Crystal  System  Theory  Remark  Shortest bond from adsorbate O to surface Ru [Å]  Largest change in Ru-O bond length on adsorption [Å]
RuO4 on Ru(0001) precovered with 0.25 ML O in hcp sites, (2×2) cell  coverage 0.99 per nm², intact  r2SCAN+rVV10  partly dissociated, with a bond stretched by over 18%; at best metastable, as a reacted form is lower in r2SCAN+rVV10  2.08  0.307